Calculated properties

1. GaIn8Pt3 (space group Pm-3m): DFT (r2SCAN) mean density of states in a window of roughly ±0.4 eV centred on EF 0.319 states/eV per atom